GGA-PBEsol run on hydroxylated α-cristobalite SiO2(101) (single silanols, 4.9 OH/nm²), band of the Hf-O stretch of OH bonded to Hf (one mode per cell) at the reacting site after the step O-Hf(C5H5)(NMe2)(OH)* + H2O → O-Hf(C5H5)(OH)2* + HNMe2 (earlier: HfCp(NMe2)3 binds at O-H and loses NMe2 as HNMe2, then H2O replaces the grafted group's NMe2 with OH, releasing HNMe2), 1.6 nm² per periodic cell (remark: the product may have lower forms) finished: d_avg of the bonds involved in the stretching mode = 1.985 angstrom